Computed values

ωB97M-V//ωB97X-D3(BJ) gives the gas-phase ion-pair formation e⁻ + IrF3 → IrF2⁺ + F⁻ + e⁻ (remark: not checked against measurements) a thermochemical threshold energy at 0 K of 10.36 eV.

ωB97M-V/C-PCM//B3LYP-D4 gives Si–O bond cleavage in SiF$_{3}$-OSiH$_{3}$ (SiO$_{2}$ cluster model) by HF$_{2}$⁻ and NH$_{4}$⁺ in aqueous solution (3 further explicit waters, etchant at 1 mol/L, its parts already together, associative path) (remark: this method missed its lab check) a Gibbs energy of the reactant complex relative to the separated reactants (25 °C) of 27.0 kJ/mol, a Gibbs energy of the first transition state relative to the separated reactants (Si-F forms and H transfer, 25 °C) of 29.3 kJ/mol, a Gibbs energy of the first intermediate relative to the separated reactants (adduct, 25 °C) of -11.9 kJ/mol, a Gibbs energy of the second transition state relative to the separated reactants (Si-F forms and 3 H transfers, 25 °C) of 10.5 kJ/mol, a Gibbs energy of the second intermediate relative to the separated reactants (adduct, 25 °C) of -29.6 kJ/mol and a Gibbs energy of the third transition state relative to the separated reactants (Si-O breaks, 25 °C) of -13.1 kJ/mol.

DFT (r2SCAN) predicts that an O atom (bonded to 1 Ga and 2 Zn; 3.44 Å from the defect) at an O vacancy (charge 0; the missing O was bonded to 1 Ga and 2 Zn; nearest metals Zn at 1.8 Å, Zn at 2.4 Å, Ga at 3.5 Å, Zn at 3.6 Å and Zn at 3.6 Å) in amorphous InGaZnO4 (remark: such values missed their lab check; a learned potential made the glass; it may ionize in a larger cell; includes a lasting rearrangement of the glass) has a quadrupole coupling C_Q of ¹⁷O of 2.90 MHz and a field-gradient asymmetry η of 0.77.

transition-state theory on RPBE//r2SCAN+rVV10 gives the etch step *Ga + *OH + HBr(g) → *Ga-Br + H2O(g) (HBr turning OH into H2O) on (10-10)-oriented GaN with one Ga–OH bond per surface Ga and one N–H bond per surface N (0.99 nm² cell) (remark: not checked against measurements; a higher saddle may lie on the way; the saddle covers only a later part of the step) a log10 of the rate constant of crossing the barrier in s⁻¹ (from the start of the path, 25 °C) of 5.6 and a log10 of the rate constant of crossing the barrier in s⁻¹ (from the start of the path, 250 °C) of 8.7.

PBEsol on r2SCAN geometries predicts that iridium in place of an zirconium atom in amorphous Zr$_{41}$Si$_{11}$N$_{48}$ (mean over sites) (remark: not checked against measurements; a learned potential made the glass; some hops don't start from their lowest state; some hops differ from the host atom's; only 2 sites gave a value; sites were chosen for an easy hop of the host's atom) has a binding energy to a neighbouring Zr vacancy (positive if they attract) of 0.28 eV.

rev-vdW-DF2 predicts that a single Ag_Si defect in the first atomic layer of Co/Si-terminated CoSi(100) (remark: this method missed its lab check on pure metals; the clean slab may be magnetic) has a substitution energy (Ag taken from solid Ag, Si returned to solid Si) of 1.84 eV.

hybrid DFT (HSE06) predicts that a N substitutional on O next to a F interstitial defect ($\mathrm{N_{O}}$–$\mathrm{F_{i}}$) in alpha-quartz SiO$_{2}$ [P3$_{2}$21] (in its lowest form at each charge) (remark: the supercell may bias an open shell's anisotropy; not checked against measurements) has a lowest principal value of the elastic dipole (positive if it expands the crystal) (charge -1, Fermi level at the valence band top) of 2.3 eV, a middle principal value of the elastic dipole (positive if it expands the crystal) (charge -1, Fermi level at the valence band top) of 6.6 eV and a highest principal value of the elastic dipole (positive if it expands the crystal) (charge -1, Fermi level at the valence band top) of 8.6 eV.

DFT (PBEsol) predicts that magnesium- and tantalum-codoped wurtzite AlN, with 16.7% and 8.33% of cation sites occupied, respectively ((0001) film at -3% biaxial strain, one quasi-random Al36Mg8Ta4N48 cell) (remark: not checked against measurements) has a lattice constant a of 3.093 Å and a lattice constant c of 5.147 Å.

r2SCAN+SOC + Boltzmann transport with a constant relaxation time predicts that LaPdGa$_{6}$ [P4/mmm] (r2SCAN structure) (remark: the same calculation in r2SCAN missed its lab check on Hall coefficients for a constant mean free path; so anisotropic that a polycrystal's value can lie far from the mean) has an ordinary weak-field Hall coefficient at 295 K (negative if electron-like) (field along a) of 4.53 ×10⁻¹⁰ m³/C, an ordinary weak-field Hall coefficient at 295 K (negative if electron-like) (field along c) of 1.97 ×10⁻¹⁰ m³/C and an ordinary weak-field Hall coefficient at 295 K (negative if electron-like) (averaged over directions) of 3.68 ×10⁻¹⁰ m³/C.

r2SCAN-D4//ωB97X-D3(BJ) gives the gas-phase abstraction Cu(iPr-amd) + H → Cu(CH3CH(CH3)NC(CH3)NC(CH3)CH3) + H2 (iPr-amd: N,N'-diisopropylacetamidinate) (remark: the same calculation in ωB97M-V missed its lab check on activation energies; the saddle lies below the separated products) an activation enthalpy at 298 K (from separated reactants, doublet path) of -138.8 kJ/mol.

ωB97M-V/SMD//B3LYP-D4 gives the HF-assisted Si(NHSiH$_{3}$)$_{3}$-NH$_{2}$ + H2O reaction (aqueous Si–N cleavage, silicon nitride cluster model) (3 further explicit waters, etchant at 1 mol/L, associative path) (remark: this method missed its lab check; in ωB97M-V/SMD it lies below a neighboring minimum, so is no barrier from that side) a Gibbs energy of the second transition state relative to the separated reactants (Si-N breaks, 25 °C) of 8.9 kJ/mol.

DFT (r2SCAN) predicts that a C substitutional on O ($\mathrm{C_{O}}$) in α-Al$_{2}$O$_{3}$ (charge +2, C1 symmetry, local vibrational mode: the only one) (remark: may lie within the host's longitudinal optical band) has a share of the mode's kinetic energy (on the defect's C) of 0.65, a share of the mode's kinetic energy (on an O 1.54 Å from the defect's C) of 0.09, a share of the mode's kinetic energy (on an Al 2.01 Å from the defect's C) of 0.07, a share of the mode's kinetic energy (on an O 1.60 Å from the defect's C) of 0.05 and an angle of the motion from the c axis (for the defect's C) of 27 degrees.